DFT results

formula  system  method  remark  ΔE_des of the etch product [eV]
(01-12) surface of α-AlF3 at its hexacoordinate site  reaction Al(CF3COO)2* + F* → Al vacancy + AlF(CF3COO)2(g) at a top Al atom (originally bonded to 6 F), A = 1.92 nm² per surface cell  HSE06-D3(BJ)//r2SCAN+rVV10  not checked against measurements; a state may be metastable  6.11
a-ZrF4  reaction Zr(hfac)4* → Zr vacancy + Zr(hfac)4(g) at a top Zr atom (originally bonded to 6 F), A = 1.39 nm² per surface cell  rev-vdW-DF2//r2SCAN+rVV10  not checked against measurements; a state may be metastable; crowded by its periodic images; one site of one small amorphous model  0.88
fluorinated m-ZrO2(-111) with 18.0 F/nm²  reaction Zr(OiPr)3* + F* → Zr vacancy + ZrF(OiPr)3(g) at a top Zr atom (originally bonded to 6 F; already out on the surface, 6.4 Å from its lattice site), with surface reconstruction, 1.33 nm² surface cell  RPBE//r2SCAN+rVV10  not checked against measurements; includes a rearrangement of the surface; the surface has many rebuilt forms, and lower ones may exist; the surface is metastable, as it has a lower form  0.03